crystal, space group, method, result
Cs4PtH6, Im-3m, r²SCAN+rVV10, real part of the dielectric function at 633 nm -0.05; Im(ε) at 633 nm 1.3
Ag15 In1 Mg4, P4/mmm, DFT-r2SCAN, spectral extent of optical hyperbolicity 0.00 eV; mean imaginary dielectric constant ε₂ due to interband transitions at wavelengths of 800 to 2500 nm 9.9
C14H8Cu2N14, P21/c, r²SCAN+rVV10, electron effective mass at 21° from the normal to the ab plane 12 m_e
Ge2 Pt7 Sc1, I4/mmm, DFT-r2SCAN, calculated Eg 0.0 eV
Bi1 Hg2 Rb2, Immm, r²SCAN+rVV10, absorptive part of the interband relative permittivity at 3 eV 8.4; absorptive part of the interband relative permittivity at 5 eV 2.6
F6 Mn1 Ni1 Zn1, P-31c, r²SCAN+U, mean Bader charge on zinc atoms 1.51 e; mean Bader charge on nickel atoms 1.49 e; mean Bader charge on manganese atoms 1.69 e; mean Bader charge on fluorine atoms -0.78 e
Cr1 K1 Te3 Zn1, P21/m, r²SCAN+rVV10, "K 3p orbital occupancy per atom 6.0; potassium 3p band centre (filled states only, valence band top at zero) -14.56 eV; Zn 3d orbital occupancy per atom 10; zinc 3d band centre (filled states only, valence band top at zero) -7.59 eV; Cr 3d orbital occupancy per atom 4.8; chromium 3d band centre (filled states only, valence band top at zero) -2.16 eV"
Cl6 I2 Tl3 W1, P-1, DFT-HSE06, calculated Eg 0.4 eV
B2 Co3 O6, P21212, r²SCAN+U, Vzz(B) 2.87 ×10²¹ V/m²; asymmetry parameter η of the B EFG tensor 0.03; magnitude of e²qQ/h at the B site 2.82 MHz; maximum boron nuclear quadrupole resonance (NQR) frequency 1.41 MHz
ErOs2Si2, I4/mmm, DFT-r2SCAN, bulk elastic modulus 184 GPa
Zr2TiPt9, P4/mmm, DFT-r2SCAN, Zr 4d orbital occupancy per atom 2.9; centre of gravity of the occupied Zr 4d states with respect to the Fermi energy -4.46 eV; Ti 3d orbital occupancy per atom 2.7; centre of gravity of the occupied Ti 3d states with respect to the Fermi energy -3.64 eV; Pt 5d orbital occupancy per atom 9.0; centre of gravity of the occupied Pt 5d states with respect to the Fermi energy -4.27 eV
C3 Ho2 Mo2, C2/m, DFT-r2SCAN, Ho 5d orbital occupancy per atom 2.0; Mo 4d orbital occupancy per atom 5.0; centre of gravity of the occupied Mo 4d states with respect to the Fermi energy -3.36 eV; C 2p orbital occupancy per atom 3.2; centre of gravity of the occupied C 2p states with respect to the Fermi energy -3.69 eV